Calculated properties

LuCuPbSe3 [Cmcm], Zr substituting for Lu, 1 in 6; r2SCAN; substitution energy: 1.68 eV
MnIr5, (010)-cut slab, ~11 Å thick; HSE06; density of states within about 0.2 eV of the Fermi level: 0.719 states/eV per atom; spin polarisation near the Fermi level: 23.83 %; largest spin moment on one atom: 3.804 μB